A sheet of Hf2ZrTiSe8 (C2/m) (2 layers) was studied in HSE06+D3, where its calculated min. direct gap equals 0.803 eV. Within PBEsol, a neutral Na monovacancy in NaHSe (No. 40) (24-atom cell) is found to have a calculated maximum bandgap in the neighbourhood of the Fermi energy of 2.392 eV and a calculated ε(lowest unoccupied) − ε(highest occupied) of 0.000 eV. The (101) surface of La4YSn3 (I4/mcm) (13.9 Å film) was studied in HSE06 (remark: doubtful: it includes the strain energy of another functional's geometry), where its surface formation energy equals 0.90 J m-2. CsTlCu2Ti2Se6 (No. 6) was studied in BEEF-vdW (remark: doubtful: it includes the strain energy of another functional's geometry), where its energy of mixing ΔE_mix (reference states: TlCuTiSe3 and CsCuTiSe3, both in space group P21/m) equals 5.388 meV per atom.